Simulation summary

Compound	Case	Method	Remark	Result
breaking of the Mo-O bond in a cluster model of MoO3, MoO2(OH)-OMoO2OH, on reaction with Cl⁻ in the aqueous phase	3 additional explicit waters, etchant concentration 1 mol L⁻¹, via initial coordination of the entering ligand to the metal, not the lowest route located	r2SCAN-D4/SMD//B3LYP-D4	this method missed its lab check; the metal has fewer neighbors than in many solids, so may react far more easily than its film; the metal may hold too few waters; ωB97M-V's barriers on metals are below measured ones; forms with a further bridge, which can be much lower, were left out	Gibbs energy barrier at 25 °C (largest rise from the reactants or any minimum reached first) 37.0 kJ/mol
wet-etch step in which aqueous H3O⁺ cleaves the Si-Si bond of the Si cluster model SiH(SiH3)F-SiH3 by acid hydrolysis	3 additional explicit water molecules, 1 M etchant, direct pathway without an adduct, not the lowest path found	PBE0-D3(BJ)/SMD//B3LYP-D4	this method missed its lab check; probably too high, as the hydronium must stay beside the bond	Gibbs energy barrier at 25 °C (largest rise from the reactants or any minimum reached first) 159.6 kJ/mol
aqueous cleavage of the Si-Si bond of SiH(NH2)2-SiH3 (a cluster model of silicon-rich nitride) by water	neat H₂O, associative path, 3 added explicit H₂O	PBE0-D3(BJ)/SMD//B3LYP-D4	this method missed its lab check	Gibbs energy barrier at 25 °C (largest rise from the reactants or any minimum reached first) 65.1 kJ/mol; log10 of the Eyring rate per bond in s⁻¹ (25 °C, in pure water) 1.4
water attack on cluster-modeled SiGe (GeH2(SiH3)-SiH3) with Ge-Si bond rupture in aqueous solution	4 additional explicit water molecules, pure water, direct pathway without an adduct	PBE0-D3(BJ)/SMD//B3LYP-D4	this method missed its lab check; a structure keeps a stray imaginary mode; ωB97M-V's barriers for Ge and SiGe are far above those from measured etch rates	Gibbs energy barrier at 25 °C (largest rise from the reactants or any minimum reached first) 198.0 kJ/mol; log10 of the Eyring rate per bond in s⁻¹ (25 °C, in pure water) -21.9
aqueous cleavage of the Si-Ge bond of Si(OH)2-Ge on an edge of a ten-atom cage cut from silicon and capped with H, as on a (100) face, with Si elsewhere (a cluster model of SiGe) by F⁻	3 added explicit waters, c(etchant) = 1 mol/L, along the associative path	ωB97M-V/C-PCM//B3LYP-D4	this method missed its lab check; ωB97M-V's barriers for Ge and SiGe are far above those from measured etch rates	Gibbs energy barrier at 25 °C (largest rise from the reactants or any minimum reached first) 28.1 kJ/mol; log10 of the Eyring rate per bond in s⁻¹ (25 °C, 1 mol/L of etchant) 7.9
the aqueous oxidation of the Si-H bond of SiH(SiH3)(OH)-H (a cluster model of silicon) by H2O2	3 further explicit waters, etchant at 1 mol/L, an alternative to the lowest path found, multistep oxidation	ωB97M-V/C-PCM//B3LYP-D4	this method missed its lab check; probably too high, as this functional overestimates saddles with a long O-O bond	Gibbs energy barrier at 25 °C (largest rise from the reactants or any minimum reached first) 128.1 kJ/mol
splitting of Si(OH)F2-OH at its Si-O bond by H2F3⁻ dissolved in water	3 added explicit waters, c(etchant) = 1 mol/L, along the associative path	ωB97M-V/SMD//B3LYP-D4	this method missed its lab check	Gibbs energy barrier at 25 °C (largest rise from the reactants or any minimum reached first) 27.5 kJ/mol; log10 of the Eyring rate per bond in s⁻¹ (25 °C, 1 mol/L of etchant) 8.0; log10 of the second-order Eyring rate constant per bond in L mol⁻¹ s⁻¹ (25 °C, dilute limit) 8.0
Si(SiH3)2F-H cluster (silicon model) with its Si-H bond oxidized by H2O2 and F⁻ in aqueous solution	microsolvated by 3 additional waters, 1 M etchant with its components preassociated, oxidation via a stepwise route	ωB97M-V/SMD//B3LYP-D4	this method missed its lab check	Gibbs energy barrier at 25 °C (largest rise from the reactants or any minimum reached first, even off the path) 84.0 kJ/mol; log10 of the Eyring rate per bond in s⁻¹ (25 °C, 1 mol/L of preassociated etchant) -1.9
Si-N cleavage reaction in the SiN_x wet etch by aqueous H3PO4 (model cluster SiF3-NHSiH3)	1 further explicit water, [etchant] = 1 M, associative path, not the lowest found	ωB97M-V/C-PCM//B3LYP-D4	this method missed its lab check; ωB97M-V's Si-N barriers are far below those from measured etch rates	Gibbs energy barrier at 25 °C (largest rise from the reactants or any minimum reached first) 51.1 kJ/mol
NH3-induced Si–Si bond scission in the silicon model cluster Si(SiH3)2(OH)–SiH3 in the aqueous phase	3 added explicit waters, c(etchant) = 1 mol/L, along the associative path	ωB97M-V/C-PCM//B3LYP-D4	this method missed its lab check; rough, as its top isn't a saddle	Gibbs energy barrier at 25 °C (largest rise from the reactants or any minimum reached first) 120.9 kJ/mol; log10 of the Eyring rate per bond in s⁻¹ (25 °C, 1 mol/L of etchant) -8.4
aqueous oxidation of the Si-Si bond of Si(OH)3-SiH2BH3⁻ (a cluster model of boron-doped silicon) by H2O2	concerted oxidation with 3 additional explicit waters, etchant concentration 1 mol L⁻¹	r2SCAN-D4/SMD//B3LYP-D4	this method missed its lab check; another saddle is lower in this method	Gibbs energy barrier at 25 °C (largest rise from the reactants or any minimum reached first) 71.1 kJ/mol; log10 of the Eyring rate per bond in s⁻¹ (25 °C, 1 mol/L of etchant) 0.3
the aqueous cleavage of the Si-N bond of Si(NH2)3-NH2 (a cluster model of silicon nitride) by H3PO4	4 further explicit waters, etchant at 1 mol/L, a second alternative to the lowest path found, associative path	ωB97M-V/C-PCM//B3LYP-D4	this method missed its lab check; ωB97M-V's Si-N barriers are far below those from measured etch rates	Gibbs energy barrier at 25 °C (largest rise from the reactants or any minimum reached first) 56.8 kJ/mol
the aqueous oxidation of the Ge-H bond of Ge(GeH3)3-H (a cluster model of germanium) by H2O2 with NH3	3 further explicit waters, etchant at 1 mol/L, its parts already together, one-step oxidation	ωB97M-V/C-PCM//B3LYP-D4	this method missed its lab check; probably too high, as this functional overestimates saddles with a long O-O bond; ωB97M-V's barriers for Ge and SiGe are far above those from measured etch rates	Gibbs energy barrier at 25 °C (largest rise from the reactants or any minimum reached first) 170.7 kJ/mol; log10 of the Eyring rate per bond in s⁻¹ (25 °C, 1 mol/L of preassociated etchant) -17.1
the aqueous cleavage of the Ga-O bond of GaF2(H2O)-OGa(OH)2(H2O) (a cluster model of Ga2O3) by H3PO4	3 further explicit waters, etchant at 1 mol/L, a path on which the metal first binds the new group	ωB97M-V/SMD//B3LYP-D4	this method missed its lab check; the metal has fewer neighbors than in many solids, so may react far more easily than its film; the metal may hold too few waters; ωB97M-V's barriers on metals are below measured ones; forms with a further bridge, which can be much lower, were left out	Gibbs energy barrier at 25 °C (largest rise from the reactants or any minimum reached first) 31.8 kJ/mol; log10 of the Eyring rate per bond in s⁻¹ (25 °C, 1 mol/L of etchant) 7.2
aqueous-phase Si–Cl cleavage through HF attack on a Si(SiH3)3–Cl cluster representing silicon after halogen etching	4 added explicit waters, c(etchant) = 1 mol/L, along the associative path	ωB97M-V/C-PCM//B3LYP-D4	this method missed its lab check	Gibbs energy barrier at 25 °C (largest rise from the reactants or any minimum reached first) 47.1 kJ/mol; log10 of the Eyring rate per bond in s⁻¹ (25 °C, 1 mol/L of etchant) 4.5
oxidation of the Si–Sn bond in the SiGeSn cluster model SiF3-SnH3 by HO2⁻ in water	3 further explicit waters, etchant at 1 mol/L, a second alternative to the lowest path found, multistep oxidation	PBE0-D3(BJ)/SMD//B3LYP-D4	this method missed its lab check	Gibbs energy barrier at 25 °C (largest rise from the reactants or any minimum reached first) 45.9 kJ/mol